Relaxed structures from a DFT study of the gas-phase protolysis InCl3 + PH3 → In(PH2)Cl2 + HCl

They can include metastable forms and fragments. Learned potentials proposed many of the starting structures.

A free molecule (2 Cl, 2 H, 1 In and 1 P atoms, singlet), relaxed in ωB97X-D3(BJ):
6
pbc="F F F"
In -0.559 0.559 -0.344
Cl -2.843 0.249 -0.19
Cl 0.029 1.933 -2.106
P 1.045 -0.382 1.231
H 0.385 -1.639 1.224
H 1.943 -0.721 0.185
